Within GGA-PBEsol, FePt3Ni2 in P2/m (-1.6% biaxial strain in the (001) plane) is found to have an average DOS within approximately ±0.4 eV of the Fermi level of 1.220 states/eV per atom, a spin polarisation in the vicinity of the Fermi level of -27.92 %, a largest single-site spin moment (m_max) of 2.867 μB, a total energy per atom referenced to zero strain of 10.19 meV per atom and a half-trace of the in-plane stress tensor (compression negative) of -7.560 GPa. Within GGA-PBE, rhombohedral FeMn₂Te₃ in R3̄c, no. 167 ((0001) in-plane biaxial strain of +3%) is found to have an average DOS within approximately ±0.4 eV of the Fermi level of 0.898 states/eV per atom, a spin polarisation in the vicinity of the Fermi level of -35.04 % and a largest single-site spin moment (m_max) of 3.718 μB. tetragonal Ni₄CoSi₁₀ in I4/mmm, no. 139 ((001) in-plane biaxial strain of +1%) was studied in GGA-PBEsol, where its average DOS within approximately ±0.4 eV of the Fermi level equals 0.247 states/eV per atom, its total energy per atom referenced to zero strain equals 1.138 meV per atom and its half-trace of the in-plane stress tensor (compression negative) equals 1.749 GPa. Within MS2, tetragonal NbLi₂Se₂ in P4̄m2, no. 115 (P4̄m2 ordering, 100% unlike pairs) is found to have an average DOS within approximately ±0.4 eV of the Fermi level of 0.762 states/eV per atom. tetragonal Fe₂Ba₃O₅S in P4/mmm, no. 123 was studied in GGA-PBEsol, where its average DOS within approximately ±0.4 eV of the Fermi level equals 0.392 states/eV per atom, its spin polarisation in the vicinity of the Fermi level equals -27.54 % and its largest single-site spin moment (m_max) equals 3.183 μB. monoclinic Cu₂As₂O₇ in C2/m, no. 12 was studied in PBE+D3(BJ) (remark: not the ground state), where its average DOS within approximately ±0.4 eV of the Fermi level equals 0.154 states/eV per atom, its spin polarisation in the vicinity of the Fermi level equals -7.78 % and its largest single-site spin moment (m_max) equals 0.608 μB. cubic W₂NaO₄ in Fd3̄m, no. 227 was studied in MS2 (remark: doubtful: the cells may be in different spin or electronic states, so their differences needn't come from the stated change), where its average DOS within approximately ±0.4 eV of the Fermi level equals 0.670 states/eV per atom. Within r²SCAN, monoclinic Nb₅TaAs₃P₃ in Cm, no. 8 (shear strain of +3.6% between the [010] and [001] directions) is found to have an average DOS within approximately ±0.4 eV of the Fermi level of 0.244 states/eV per atom, a total energy per atom referenced to zero strain of 12.07 meV per atom and a τ of 6.425 GPa. monoclinic ordered Al₂.₅In₀.₅N₂As in Cm, no. 8 (uniaxial strain ∥ [001]: -2.4%) was studied in RPBE, where its average DOS within approximately ±0.4 eV of the Fermi level equals 0.041 states/eV per atom. Within WC, hexagonal Nb₃CoS₆ in P6₃22, no. 182 ((0001) in-plane biaxial strain of +3%) is found to have an average DOS within approximately ±0.4 eV of the Fermi level of 0.514 states/eV per atom. trigonal TaV₂HfN₄ in P3m1, no. 156 (in the HfTi₂TaN₄ lattice) was studied in DFT-LDA, where its average DOS within approximately ±0.4 eV of the Fermi level equals 0.492 states/eV per atom. Ti4Ni4GeSi3 in Pm (at 4 GPa) was studied in GGA-PBE, where its average DOS within approximately ±0.4 eV of the Fermi level equals 0.516 states/eV per atom. Within GFN1-xTB (tight binding), TiW2MoS8 in P3m1 (+3% uniaxial strain along [11-20], other dimensions held) is found to have an average DOS within approximately ±0.4 eV of the Fermi level of 0.260 states/eV per atom, a total energy per atom referenced to zero strain of 7.698 meV per atom and a uniaxial stress (tension positive) of 4.598 GPa. HfTa3Cr2C6 in C2 (spins alternating (001) planes) was studied in r²SCAN, where its average DOS within approximately ±0.4 eV of the Fermi level equals 0.253 states/eV per atom and its largest single-site spin moment (m_max) equals 2.449 μB. Sb2I2F11 in C2 was studied in vdW-DF2, where its average DOS within approximately ±0.4 eV of the Fermi level equals 0.249 states/eV per atom. trigonal W₃O in P3̄1c, no. 163 was studied in GGA-PBE, where its average DOS within approximately ±0.4 eV of the Fermi level equals 0.695 states/eV per atom.